BaCa3Pd (P63/mmc), (10-10) surface, 7.0 Å film
functional: vdW-DF2
calculated energy gap: 0.00 eV